KBa₁₁Ru₃OsH₂₄O₃F (space group Pm), gap: HSE06, wavelength: 193, period: 100, width: 30, height: 135
functional: Meep, on r2SCAN with the gap of HSE06
wire-grid polarizer extinction ratio at 193 nm: 41.5 dB
transmittance of the wire-grid polariser at a wavelength of 193 nm: 32 %